formula & symmetry & case & method & remark & surface energy [J/m²] & experiment \\
\hline
fcc Ir & Fm-3m & (111) surface, 11.2 Å film & PBE & - & 2.21 & - \\
B2 CoFe (110) & - & 10.0 Å thick film & PBEsol & doubtful: it includes the strain energy of another functional's geometry & 2.66 & - \\
CoCuSi2 & Pmn21 & (100) surface, 8.5 Å film & PBEsol & - & 1.97 & - \\
La2FeAlO6 (11-20) & R-3, #148 & 11.1 Å thick film & r2SCAN & not the ground state; doubtful: it includes the strain energy of another functional's geometry & 1.21 & - \\
NiAs-type titanium monosulfide (10-10) & - & 8.3 Å thick film & r2SCAN & - & 1.20 & - \\
scrutinyite-type tin dioxide (001) & - & 10.5 Å thick film & rigid-ion Morse (force field) & - & 2.02 & - \\
LiYAlSi2 (100) & Imm2, #44 & 4.0 Å thick film & PET-OMat-S (machine-learned potential) & - & 0.88 & - \\
CoNi2Si6 & Immm & (001) surface, 5.7 Å film & r2SCAN & doubtful: it includes the strain energy of another functional's geometry & 1.70 & - \\
Al4P2AsSb (11-20) & R3m, #160 & 6.1 Å thick film & PBEsol+D3(BJ) & doubtful: it includes the strain energy of another functional's geometry & 1.05 & - \\
antifluorite potassium hexachloroplatinate (110) & - & 6.9 Å thick film & PET-OMat-S (machine-learned potential) & - & 0.07 & - \\
Ru2Al3 (001) & I4/mmm, #139 & 7.2 Å thick film & LDA & doubtful: it includes the strain energy of another functional's geometry & 1.57 & - \\
TaNbN & P3m1 & (11-20) surface, 7.7 Å film & PBE & doubtful: it includes the strain energy of another functional's geometry & 2.61 & - \\
indium phosphide (InP) & - & (110)-oriented surface, 6.3 Å thick film & CHGNet 0.3.0 (machine-learned potential) & - & 0.22 & surface energy 0.86 J/m² (single crystal, (110) face, indentation bend fracture) \\
NaLiAl2Se4 (010) & C2221, #20 & 9.6 Å thick film & PET-OMAD-S (machine-learned potential) & - & 0.93 & - \\
1T-rhodium ditelluride (11-20) & - & 9.8 Å thick film & r2SCAN & - & 0.83 & - \\
chromium(II) selenide (CrSe) & P63/mmc, #194 & (11-20)-oriented surface, 3.7 Å thick film & PBEsol & not the ground state & 0.42 & - \\
orthorhombic iridium monosilicide (001) & - & 9.4 Å thick film & PBEsol & - & 2.49 & - \\
B20 ruthenium monosilicide (001) & - & 4.7 Å thick film & RPBE & doubtful: it includes the strain energy of another functional's geometry & 1.83 & - \\
zirconium nitride fluoride (ZrNF) & F-43m, #216 & (110)-oriented surface, 9.1 Å thick film & PBEsol & - & 1.08 & - \\
Ca2P (11-20) & R-3m, #166 & 18.7 Å thick film & PBEsol & doubtful: it includes the strain energy of another functional's geometry & 0.69 & - \\
zinc metastannate (ZnSnO3) & C2/m, #12 & (100)-oriented surface, 18.9 Å thick film & RPBE & doubtful: it includes the strain energy of another functional's geometry & 0.46 & - \\
Au3Cd2 (001) & C2/m, #12 & 9.5 Å thick film & PBEsol & - & 0.97 & - \\
HfZrN2 & Pmmn & (001) surface, 16.5 Å film & rev-vdW-DF2 & doubtful: it includes the strain energy of another functional's geometry & 2.43 & - \\
rutile-type zirconia (100) & - & 4.9 Å thick film & r2SCAN & doubtful: it includes the strain energy of another functional's geometry & 1.25 & ZrO2 (amorphous): mean surface energy 0.7 J/m² (surface enthalpy, derived from calorimetric data) \\
delafossite copper indium oxide (10-10) & - & 5.7 Å thick film & PET-OMat-S+D3(BJ) (machine-learned potential) & - & 1.46 & - \\
TaNbW2O8 (010) & Cmm2, #35 & 3.5 Å thick film & PBE & doubtful: it includes the strain energy of another functional's geometry & 1.09 & - \\
ditantalum silicide (Ta2Si) & I4/mcm, #140 & (101)-oriented surface, 5.8 Å thick film & PET-OMat-S (machine-learned potential) & - & 2.52 & - \\
Sc4AlN5 & C2/m & (100) surface, 13.5 Å film & PBEsol & - & 3.61 & - \\
AuAg (11-20) & P-6m2, #187 & 10.1 Å thick film & EAM (force field) & - & 1.12 & - \\
L12-ordered Fe3Pt (111) & - & 8.5 Å thick film & SevenNet-l3i5 (machine-learned potential) & - & 1.58 & - \\
LiTiO2 & I41/amd & (001) surface, 8.4 Å film & LDA & doubtful: it includes the strain energy of another functional's geometry & 1.15 & - \\
WGeSi & I4mm & (100) surface, 9.9 Å film & PBE & - & 2.24 & - \\